DFT results

TiBeLi₂O₄ (space group I4̄, tetragonal) / r2SCAN shifted to the HSE06 gap / ordinary index n_o at 589 nm (E ⊥ c) 1.83 / index of refraction for c-polarized light (589 nm) 1.87
FrY(SeO4)2 (space group P-3) / r2SCAN shifted to the HSE06 gap / ordinary index n_o at 589 nm (E ⊥ c) 1.63 / index of refraction for c-polarized light (589 nm) 1.64
gadolinium trihydroxide (space group P6₃/m, hexagonal) / r2SCAN shifted to the HSE06 gap / ordinary index n_o at 589 nm (E ⊥ c) 1.78 / index of refraction for c-polarized light (589 nm) 1.81
SrICl (space group P2₁/m, monoclinic) / r2SCAN+rVV10 shifted to the HSE06 gap / refractive index at 589 nm nearly normal to the ab plane 1.83 / refractive index n along [010] at λ = 589 nm 1.84 / index of refraction at 4° to the a-axis for a wavelength of 589 nm 1.87
Sn₂CaTe₃ (space group P3̄m1, trigonal) / r2SCAN+rVV10 shifted to the HSE06 gap / ordinary index n_o at 589 nm (E ⊥ c) 5.89 / index of refraction for c-polarized light (589 nm) 5.55
Rb2ZnPt2O6 (space group C2/m) / r2SCAN shifted to the HSE06 gap / refractive index at 589 nm normal to the ab plane 1.99 / refractive index for 589 nm light polarised parallel to the a-axis 2.31 / refractive index n along [010] at λ = 589 nm 2.31
PaTmCa₂O₆ (space group R3, rhombohedral) / r2SCAN shifted to the HSE06 gap / ordinary index n_o at 589 nm (E ⊥ c) 1.92 / index of refraction for c-polarized light (589 nm) 1.90
C₁₄H₁₀N₂ (space group P2₁/c, monoclinic) / r2SCAN+rVV10 shifted to the HSE06 gap / principal index of refraction at λ = 589 nm with vibration direction 29° from c 1.70 / refractive index n along [010] at λ = 589 nm 2.01 / index of refraction at 37° to the a-axis for a wavelength of 589 nm 2.58
Bi₂Sr₆O₁₁ (space group P1, triclinic) / r2SCAN shifted to the HSE06 gap / index of refraction at 9° to the a-axis for a wavelength of 589 nm 1.98 / n (λ = 589 nm, E at 36° to b) 1.99 / principal index of refraction at λ = 589 nm with vibration direction 37° from c 2.02
Ga₂MnBr₈ (space group C2/m, monoclinic) / r2SCAN+U+rVV10 shifted to the HSE06 gap / refractive index n along [010] at λ = 589 nm 1.88 / index of refraction at 39° to the a-axis for a wavelength of 589 nm 1.94 / principal index of refraction at λ = 589 nm with vibration direction 36° from c 1.96
UFeSe₃ (space group Cmcm, orthorhombic) / r2SCAN shifted to the HSE06 gap / refractive index for 589 nm light polarised parallel to the a-axis 3.87 / refractive index n along [010] at λ = 589 nm 3.89 / index of refraction for c-polarized light (589 nm) 4.52
CoCuTlCl₆ (space group P1, triclinic) / r2SCAN+U+rVV10 shifted to the HSE06 gap / n (λ = 589 nm, E at 27° to b) 2.00 / principal index of refraction at λ = 589 nm with vibration direction 44° from c 1.99 / index of refraction at 20° to the a-axis for a wavelength of 589 nm 2.14
C6H12N2O2S (space group P-1) / r2SCAN+rVV10 shifted to the HSE06 gap / index of refraction at 35° to the a-axis for a wavelength of 589 nm 1.63 / principal index of refraction at λ = 589 nm with vibration direction 23° from c 1.75 / n (λ = 589 nm, E at 45° to b) 1.84
SnTl₂As₂Se₆ (space group P3̄, trigonal) / r2SCAN+rVV10 shifted to the HSE06 gap / ordinary index n_o at 589 nm (E ⊥ c) 3.52 / index of refraction for c-polarized light (589 nm) 2.80
SrCo₂P₂O₈ (space group P1̄, triclinic) / r2SCAN+U shifted to the HSE06 gap / n (λ = 589 nm, E at 4° to b) 1.72 / principal index of refraction at λ = 589 nm with vibration direction 20° from c 1.74 / refractive index at 589 nm nearly normal to the bc plane 1.76
La₄O₄Se₂S (space group Amm2, orthorhombic) / r2SCAN shifted to the HSE06 gap / refractive index for 589 nm light polarised parallel to the a-axis 3.56 / refractive index n along [010] at λ = 589 nm 2.34 / index of refraction for c-polarized light (589 nm) 2.28
CdMgPbO₄ (space group Imma, orthorhombic) / r2SCAN shifted to the HSE06 gap / refractive index for 589 nm light polarised parallel to the a-axis 2.29 / refractive index n along [010] at λ = 589 nm 2.31 / index of refraction for c-polarized light (589 nm) 2.33
C₁₂H₁₆CoN₆O₂S₂ (space group P1̄, triclinic) / r2SCAN+rVV10 shifted to the HSE06 gap / index of refraction at 36° to the a-axis for a wavelength of 589 nm 1.70 / n (λ = 589 nm, E at 33° to b) 1.81 / principal index of refraction at λ = 589 nm with vibration direction 27° from c 1.93
RuMgAgF₆ (space group P3̄1c, trigonal) / r2SCAN shifted to the HSE06 gap / ordinary index n_o at 589 nm (E ⊥ c) 1.63 / index of refraction for c-polarized light (589 nm) 1.60
Mo₂Y₂O₇ (space group I4₁/a, tetragonal) / r2SCAN+U shifted to the HSE06 gap / ordinary index n_o at 589 nm (E ⊥ c) 2.28 / index of refraction for c-polarized light (589 nm) 2.25
Ca4ZnFe3Si8O24 (space group P2) / r2SCAN+U shifted to the HSE06 gap / index of refraction at 37° to the a-axis for a wavelength of 589 nm 1.74 / refractive index n along [010] at λ = 589 nm 1.75 / principal index of refraction at λ = 589 nm with vibration direction 52° from c 1.77
CaSnS2 (space group Pmn21) / r2SCAN shifted to the HSE06 gap / refractive index for 589 nm light polarised parallel to the a-axis 4.23 / refractive index n along [010] at λ = 589 nm 3.03 / index of refraction for c-polarized light (589 nm) 4.07
BaSrDyNbO6 (space group P-1) / r2SCAN shifted to the HSE06 gap / n (λ = 589 nm, E at 37° to b) 2.08 / principal index of refraction at λ = 589 nm with vibration direction 11° from c 2.08 / index of refraction at 35° to the a-axis for a wavelength of 589 nm 2.09
C₁₀H₁₆Cl₃N₅Os (space group C2/c, monoclinic) / r2SCAN+rVV10 shifted to the HSE06 gap / index of refraction at 42° to the a-axis for a wavelength of 589 nm 1.79 / principal index of refraction at λ = 589 nm with vibration direction 43° from c 1.84 / refractive index n along [010] at λ = 589 nm 1.89
Ca2CoO4 (space group P21/c) / r2SCAN+U shifted to the HSE06 gap / index of refraction for c-polarized light (589 nm) 2.12 / refractive index n at 589 nm for polarisation normal to (100) 2.23 / refractive index n along [010] at λ = 589 nm 2.27
C₁₇H₁₇N₃O₃ (space group P1̄, triclinic) / r2SCAN+rVV10 shifted to the HSE06 gap / index of refraction at 19° to the a-axis for a wavelength of 589 nm 1.69 / n (λ = 589 nm, E at 19° to b) 1.84 / principal index of refraction at λ = 589 nm with vibration direction 29° from c 2.00
UCrI₆ (space group C2/m, monoclinic) / r2SCAN+U+rVV10 shifted to the HSE06 gap / index of refraction for c-polarized light (589 nm) 1.40 / refractive index n at 589 nm for polarisation normal to (100) 2.24 / refractive index n along [010] at λ = 589 nm 2.28
CsGeF₅ (space group Imma, orthorhombic) / r2SCAN shifted to the HSE06 gap / refractive index for 589 nm light polarised parallel to the a-axis 1.43 / refractive index n along [010] at λ = 589 nm 1.42 / index of refraction for c-polarized light (589 nm) 1.42
KCuOsCl6 (space group C2) / r2SCAN+rVV10 shifted to the HSE06 gap / refractive index for 589 nm light polarised parallel to the a-axis 0.23 / refractive index n along [010] at λ = 589 nm 1.30 / refractive index at 589 nm normal to the ab plane 1.91
V₃MgCu₄KO₁₃ (space group P2₁/m, monoclinic) / r2SCAN shifted to the HSE06 gap / principal index of refraction at λ = 589 nm with vibration direction 27° from c 2.10 / n (λ = 589 nm, E at 27° to b) 2.14 / refractive index at 589 nm nearly normal to the bc plane 2.23
Sr₂SiS₄ (space group Ama2, orthorhombic) / r2SCAN+rVV10 shifted to the HSE06 gap / refractive index for 589 nm light polarised parallel to the a-axis 2.19 / refractive index n along [010] at λ = 589 nm 2.17 / index of refraction for c-polarized light (589 nm) 2.21
Hg₂LiCl₅ (space group P1, triclinic) / r2SCAN+rVV10 shifted to the HSE06 gap / principal index of refraction at λ = 589 nm with vibration direction 25° from c 1.81 / n (λ = 589 nm, E at 28° to b) 1.95 / index of refraction at 40° to the a-axis for a wavelength of 589 nm 2.09